Simulation summary

formula	case	theory	remark	result
dissociation of adsorbed AlCl into adsorbed Al and Cl on Mo(111)	-	rev-vdW-DF2	this method missed its lab check	E_a from the adsorbed reactant 0.11 eV; transition-state energy referenced to the vapor-phase reactant -3.42 eV
reaction Ru(PhEt)(chd)* → Ru(cyclo[CH2CHCHCHCHCH])(PhEt)* + H* on Ru(0001) precovered with 1.3 PhEt per nm²	1.59 nm² cell, PhEt: ethylbenzene, chd: 1,3-cyclohexadiene	rev-vdW-DF2	this method missed its lab check on clean surfaces' barriers	E_a from the adsorbed reactant 0.72 eV; ΔΔE_TS (covered − clean, each vs. gas phase) 0.23 eV